* aqueous cleavage of the Ge-Ge bond of GeH3-GeH3 (a cluster model of germanium) by HF2⁻ with NH4⁺, extra explicit H2O: 3, etchant: 1 mol/L, preassociated, pathway: direct, no adduct: ωB97M-V/SMD//B3LYP-D4 (remark: this method missed its lab check) ΔG of the reactant complex vs. separated reactants (25 °C) 33.0 kJ mol⁻¹, Gibbs free energy of the TS relative to separated reactants, Ge-F formation with Ge-Ge cleavage and H transfer, at 25 °C 145.9 kJ mol⁻¹, G_rel of the product complex (25 °C, reference: infinitely separated reactants) 27.0 kJ mol⁻¹
* reaction CH₃C(CH)CH₃* → CH₃C(C)CH₃* + H* on Al-terminated D023-ZrAl₃(110): optB88-vdW//rev-vdW-DF2 (remark: not checked against measurements) ΔrE for separately adsorbed species 0.25 eV
* an extra Rh atom in amorphous Al2SiO5, charge +3, Fermi level at mid-gap, mean over cells' lowest sites: DD-PBE0 on r2SCAN geometries (remark: not checked against measurements; a learned potential made the glass) solution energy relative to a free Rh atom 0.18 eV
* monoclinic ZrO2 in P21/c, Pt on Zr's site, charge +2, spin 1, about C1 symmetry, nucleus: O with 1 Pt at 1.98 Å and 3 Zr at 2.24 to 2.45 Å, 2.94 Å from the atom with the most spin: DD-PBE0 on HSE06 geometries (remark: a lower, rearranged state exists) ¹⁷O isotropic hyperfine coupling constant -4.49 MHz, ¹⁷O dipolar hyperfine coupling T (A∥ = a_iso + 2T) -11.0 MHz, ¹⁷O NQCC -6.38 MHz, spin density integrated over the atom's Voronoi cell 0.135 electrons
* La_i in amorphous Na₂Si₂O₅, mean of per-cell minimum-energy sites: DFT (r2SCAN) (remark: not checked against measurements; a learned potential made the glass; a charge between them is left out, as it didn't stay on the guest) trap level Et − Ev (3+/+) 2.98 eV
* Au_n cluster (n = 4) adsorbed on a 1T-phase SnS₂ monolayer, lowest-energy structure found, unreacted with the surface: DFT (PBEsol) (remark: the same calculation in r2SCAN+rVV10 missed its lab check; rests on an intact structure that is metastable against reacting with the surface) cluster binding energy per atom vs. separated adatoms on the surface (positive = bound) 0.55 eV, detachment energy of one atom to an isolated adatom 0.36 eV
* gaseous TeMe(NHtBu), name: (tert-butylamido)(methyl)tellurium: ωB97M-V//ωB97X-D3(BJ) Te 5p character of the orbital vacated on vertical ionization 92 %, root-mean-square radius of the orbital emptied on vertical ionisation 1.7 angstrom
* hydroxylated monoclinic HfO2(001), with 7.6 bridging OH per nm², Cl atom (bonded to Si, and to Hf of the surface; accepting an H bond from O; one of 2 alike) of intact adsorbed SiCl4, coverage 0.95 per nm²: r2SCAN+rVV10 length of the Cl–Si bond 2.35 angstrom, chlorine–hafnium bond distance to the surface 2.83 angstrom, r(H···A) as hydrogen-bond acceptor from O–H 2.46 angstrom, height h above the top non-H atom of the adsorbate-free slab 1.3 angstrom
* bare GaN (101̄0) substrate, surface Ga atom (bonded to 3 N, and to I of the adsorbate; 0.2 Å below the adsorbate-free surface's top heavy atom; one of 2 alike) beside intact adsorbed SiH2I2, surface concentration Γ = 1.01 nm⁻²: HSE06 ΔSCF on r2SCAN+rVV10 geometries (remark: its lab check passed, but had no case like this; at best metastable, as a reacted form is lower) Ga 2p3/2 binding energy shift relative to the substrate peak 0.60 eV
* Be in P63/mmc, in shear on (0001) along [1-100], other stresses relaxed: DFT (r2SCAN) relative volume change at 14.9% shear strain 0.5 %, relative volume change at 15.8% shear strain 0.5 %, relative volume change at 17.5% shear strain 0.5 %
* Al₃Ru₂ in I4/mmm, Be dissolved, element-rich limits at μi = μi(pure element) or where a vacancy formation energy reaches zero, other compounds neglected: RPBE on r2SCAN geometries (remark: the same calculation in r2SCAN missed its lab check) activation energy for Ru-vacancy-mediated diffusion at equilibrium under Ru-rich conditions, referenced to the most stable site 7.00 eV, equilibrium activation energy Q for diffusion via Al vacancies in the Ru-rich limit, measured from its lowest-energy site 2.66 eV, equilibrium activation energy Q for diffusion via Ru vacancies in the Al-rich limit, measured from its lowest-energy site 3.15 eV, activation energy for Al-vacancy-mediated diffusion at equilibrium under Al-rich conditions, referenced to the most stable site 4.41 eV
* gaseous CF2Cl2, name: dichlorodifluoromethane: binary-encounter-Bethe (BEB) theory on G0W0 levels//ωB97X-D3(BJ) (remark: not checked against measurements) total ionization cross section at an incident electron energy of 200 eV 8.28 Å², total ionization cross section at an incident electron energy of 500 eV 5.10 Å², total ionization cross section at an incident electron energy of 1000 eV 3.15 Å²